Task: estimate the r2SCAN+rVV10 result for AgBr2Cs in Cmcm, #63.
Answer: conduction-band effective mass 0.34 m₀

Q: What does r2SCAN+rVV10 give for ordered Ge0.5Si0.5As in P63/mmc, #194?
A: The conduction-band effective mass is 0.27 m₀.

Q: What does r2SCAN give for Mg2BiI in R-3m?
A: The conduction-band effective mass is 0.37 m₀.

Q: What does r2SCAN give for BaO8Sn2V2 in R-3m, #166?
A: The conduction-band effective mass is 2.33 m₀.

Task: estimate the r2SCAN+rVV10 result for ordered BiI0.5Br0.5 in C2/m, #12.
Answer: conduction-band effective mass 0.21 m₀

Q: What does r2SCAN give for Cd2GaS4Y in P-3m1, #164?
A: The conduction-band effective mass is 0.24 m₀.

Task: estimate the r2SCAN result for O6SnSrTe in P312, #149.
Answer: conduction-band effective mass 0.44 m₀

Task: estimate the r2SCAN+D4 result for AgAsS in Pnma, #62.
Answer: conduction-band effective mass 0.29 m₀

Q: What does r2SCAN+rVV10 give for CsIO3 in I-43m?
A: The conduction-band effective mass is 0.61 m₀.

Task: estimate the r2SCAN result for Cu2AuTaSe4 in P-42m.
Answer: conduction-band effective mass 0.67 m₀

Task: estimate the r2SCAN result for CaIn2P2 in R-3m, #166.
Answer: conduction-band effective mass 0.28 m₀

Q: What does r2SCAN+rVV10 give for Mn3S2Se in P63/mmc, #194?
A: The conduction-band effective mass is 1.09 m₀.

Q: What does r2SCAN+rVV10 give for Br6Cs2GePb in Fm-3m, #225?
A: The conduction-band effective mass is 0.24 m₀.

Task: estimate the r2SCAN result for ZnSiO3 in R-3c.
Answer: conduction-band effective mass 0.36 m₀

Task: estimate the r2SCAN result for IrPS in P213, #198.
Answer: conduction-band effective mass 0.57 m₀

Task: estimate the r2SCAN result for rhombohedral KNbO3 in R3m.
Answer: conduction-band effective mass 1.03 m₀